Computed values

With HSE06-D3(BJ)//r²SCAN+rVV10 with a ωB97M-V cluster correction, we obtain for the etch step (*O)2SiF2 + CF2(g) → (*O)SiF2-CF2-*O (CF2 inserting into the Si-O back bond) on amorphous SiO2 with 4.1 F per nm² (at a site with one Si that starts bonded to F at 1.56, F at 1.58, O at 1.60 and O at 1.61 Å, whose 1.61 Å bond breaks, 1.45 nm² cell) (remark: r2SCAN+rVV10 missed its lab check on barriers; one patch of a glass that a learned potential made; one site of one small amorphous model; the surface is metastable, as it has a lower form) an activation barrier (from the adsorbed state) of 0.78 eV, a transition-state energy (relative to the separated reactants) of 0.57 eV, a reverse barrier of 1.03 eV and an overall barrier (largest rise from any state to a later one) of 0.78 eV.
Calculations on the ligand transfer F* + SiCl4 → Cl* + SiFCl3, which hands Cl to a top Al atom (originally bonded to 2 O and 2 F) on fluorine-passivated α-Al$_2$O$_3$(0001) with 10.2 fluorine atoms per nm² (1.37 nm² supercell) with ωB97M-V//r²SCAN+rVV10 (remark: r2SCAN+rVV10 missed its lab check on barriers; the starting site has a lower form) yield an activation barrier (from the adsorbed state) of 0.51 eV, a transition-state energy (relative to the separated reactants) of 0.11 eV, a reverse barrier (from the adsorbed products) of 1.00 eV and an overall barrier (largest rise from any state to a later one, desorption included) of 0.54 eV.
Calculations on the etch step (*Si)SiF3 + *Si-F → *Si + *Si + SiF4(g) (SiF4 leaving, with a neighbour's F; once the site has reacted with 2 F2) on mono-F-terminated Si(100)-(2×1) (one F bonded to each dimer atom) (1.18 nm² supercell) with HSE06-D3(BJ)//r²SCAN+rVV10 with a ωB97M-V cluster correction (remark: r2SCAN+rVV10 missed its lab check on barriers) yield an activation barrier of 1.55 eV and a reverse barrier (from the adsorbed products) of 0.89 eV.
Calculations on the etch step *HfF + HF(g) → *HfF-F + H (on 1 O) (HF splitting its H-F bond; once the site has reacted with 1 HF) on clean surface of amorphous HfO$_2$ (1.19 nm² supercell) with HSE06-D3(BJ)//r²SCAN+rVV10 (remark: not checked against measurements; one patch of a glass that a learned potential made) yield an activation barrier (from the adsorbed state) of 0.43 eV, a transition-state energy (relative to the separated reactants) of -0.09 eV and a reverse barrier of 0.28 eV.
Calculations on the reaction GeH4(g) → GeH3* + H* (dissociative adsorption; GeH3 goes to the Al rest atom and H to the Al adatom) at an adatom and the nearest rest atom (bare Al and bare Al) on clean AlN(0001)-(2×2) with Al adatoms (1.00 nm² supercell) with RPBE//r²SCAN+rVV10 (remark: r2SCAN+rVV10 missed its lab check on barriers; one fragment hasn't reached its own site) yield an activation barrier (from the adsorbed state) of 0.18 eV, a transition-state energy (relative to the separated reactants) of 0.24 eV and an overall barrier (largest rise from any state to a later one) of 0.24 eV.
With RPBE//r²SCAN+rVV10, we obtain for the etch step CF4(g) → CF3 (on 1 O and 1 Ti) + F (on 1 Ti) (CF4 breaking its C-F bond) on bare rutile TiO2(110) (1.15 nm² cell) (remark: not checked against measurements; sensitive to the slab's thickness) an activation barrier (from the adsorbed state) of 2.43 eV, a transition-state energy (relative to the separated reactants) of 2.72 eV, a reverse barrier of 3.39 eV and an overall barrier (largest rise from any state to a later one) of 2.72 eV.
With HSE06-D3(BJ)//r²SCAN+rVV10, we obtain for the reaction O-H* + Ru(tmm)(CO)3 → O-Ru(CO)3(tmm·H)* (Ru(tmm)(CO)3 = tricarbonyl(trimethylenemethane)ruthenium) on 4H-SiC(0001) surface with one OH group bonded to each topmost Si (surface cell area 0.98 nm²) (remark: r2SCAN+rVV10 missed its lab check on barriers; on the hexagonally stacked one of this polytype's two terraces) an activation barrier (from the adsorbed state) of 2.00 eV and a transition-state energy (relative to the separated reactants) of 1.50 eV.
Calculations on the reaction C2H5S* → C2H5* + S* at a full inhibitor layer of ethanethiol (bound by EtSH → C2H5S* + ½ H2; 6.1 per nm²) on bare Cu(111) (1.48 nm² cell) with RPBE//r²SCAN+rVV10 (remark: r2SCAN+rVV10 missed its lab check on layers' densities and losses; a higher saddle may lie on the way; a surface atom is also pulled from its site) yield an activation barrier of 1.17 eV.